Calculated properties

[DFT-LDA] orthorhombic PdSbAs in Pmn2₁, +1.6% isotropic strain within the (001) plane: computed energy gap = 0.00 eV